DFT results

Within rev-vdW-DF2, the bond scission of adsorbed CH3CH2C(O)CHCCC that gives CH3CHC(O)CHCCC* and H* on iridium (211) (remark: this method missed its lab check) is found to have an energy barrier for the surface reaction from the adsorbed initial state of 0.65 eV. the detachment of one carbon atom from a C4* star to form CCC* and C* on Mo(321) (star-C4: three bare carbon atoms around a fourth) was studied in r²SCAN+rVV10//rev-vdW-DF2 (remark: the same calculation in rev-vdW-DF2 missed its lab check), where its energy barrier for the surface reaction from the adsorbed initial state equals 0.29 eV. SiCl2OCH(CH3)2(a) → CH3CH(CH3)O(a) + SiCl2(a) on the Si-terminated (111) surface of TiSi2 with the C54 structure was studied in optB88-vdW//rev-vdW-DF2 (remark: the same calculation in rev-vdW-DF2 missed its lab check), where its energy barrier for the surface reaction from the adsorbed initial state equals 0.68 eV. the reaction Ru(EtCp)(dmpd)* → Ru(dmpd)* + (EtCp)* on Ru(0001) precovered with 7.5 O per nm² (1.59 nm² cell, dmpd: 2,4-dimethylpentadienyl) was studied in optB88-vdW//rev-vdW-DF2 (remark: the same calculation in rev-vdW-DF2 missed its lab check on clean surfaces' barriers; DFT didn't follow the whole path), where its energy barrier for the surface reaction from the adsorbed initial state equals 1.45 eV. Within r²SCAN+rVV10//rev-vdW-DF2, the bond scission of adsorbed CF2 that gives CF* and F* on rhodium (211) (remark: the same calculation in rev-vdW-DF2 missed its lab check; the slab's lower magnetic state isn't used) is found to have an energy barrier for the surface reaction from the adsorbed initial state of 0.53 eV. Within optB88-vdW//rev-vdW-DF2, the dissociation of adsorbed CHNH to adsorbed CH and NH on N-terminated ε-TaN(10-11) (remark: the same calculation in rev-vdW-DF2 missed its lab check) is found to have an energy barrier for the surface reaction from the adsorbed initial state of 1.65 eV. Within rev-vdW-DF2, splitting of molecularly adsorbed B2 into 2 B adatoms on Al/Sc-terminated Al3Sc(111) (remark: this method missed its lab check; the surface itself rearranges; an adsorbed atom has sunk below the surface; the saddle has no imaginary mode on a rigid slab) is found to have an energy barrier for the surface reaction from the adsorbed initial state of 2.75 eV. Within r²SCAN+rVV10//rev-vdW-DF2, the decomposition of chemisorbed or physisorbed SiClCH2CHCH2 to surface-bound SiCH2CHCH2 and Cl on Co/Si-terminated CoSi(100) (remark: the same calculation in rev-vdW-DF2 missed its lab check; close to its periodic image, so may depend on the cell's size; the slab's lower magnetic state isn't used) is found to have an energy barrier for the surface reaction from the adsorbed initial state of 0.42 eV. Within RPBE//rev-vdW-DF2, the reaction MoO(NH2)Cl4* → MoO(HCl)(NH)Cl3* on Mo/N-terminated β-Mo2N(001) is found to have an energy barrier for the surface reaction from the adsorbed initial state of 1.79 eV. Within RPBE//rev-vdW-DF2, the elementary step RuH2(PF3)* → RuH(PF3)* + H* on the Ru/Si-terminated (110) surface of RuSi in the CsCl structure type is found to have an energy barrier for the surface reaction from the adsorbed initial state of 0.59 eV. Within optB88-vdW//rev-vdW-DF2, the elementary step Ti(NH)Cl3* → TiCl3* + NH* on TiN(100) with mixed N/Ti termination (remark: the same calculation in rev-vdW-DF2 missed its lab check) is found to have an energy barrier for the surface reaction from the adsorbed initial state of 2.49 eV. Within RPBE//rev-vdW-DF2, CH3N(CH2)CH3* → CH3N(CH)CH3* + H* on the Al-terminated Al3Ti(110) surface is found to have an energy barrier for the surface reaction from the adsorbed initial state of 1.24 eV.